DFT results

BeP2 in I41/amd by DFT-r2SCAN -> magnetic moment per atom 0.00 μB/atom
CdSeO4 in Cmcm, (021) surface by r²SCAN+rVV10 -> VBM depth below vacuum 7.95 eV
In$_{6}$Tl$_{8}$Se$_{11}$ in No. 8, (110)-oriented surface by r²SCAN+rVV10 -> surface formation energy 0.41 J/m²
CaAg2WS4 in P-1 by DFT-r2SCAN -> mass density 5.65 g/cm³, decomposition energy (negative if stable) 42 meV atom⁻¹, cohesive energy (E$_{coh}$) 4.41 eV per atom
V2Se3 in C2/m by r²SCAN+rVV10 -> average volume per atom 19.8 Å^3/atom
AlAg$_{3}$ in No. 139, without spin polarization by DFT-r2SCAN -> formation energy from the elements -0.03 eV per atom
beta-calcium tetraborate by DFT-r2SCAN -> magnetic moment per atom 0.00 μB/atom
Ir$_{2}$Os$_{3}$V$_{9}$B$_{22}$ in No. 187, (0001)-oriented surface by DFT-r2SCAN -> surface formation energy 2.86 J/m²